DFT results

Formula  Symmetry  measured  Method  Total magnetic moment per atom [μB/atom]
CoY  Pm-3m, cubic  CoY (amorphous): saturation moment per atom = 0.3 μB (film, 4.2 K)  r2SCAN meta-GGA  0.00
Al8FeTc3  P4/mmm, tetragonal  -  r2SCAN meta-GGA  0.19